DFT results

## NaLi3O2 [Pn-3m]
PBEsol results
remark: doubtful
hole effective mass (harmonic mean over directions): 1.506 m_0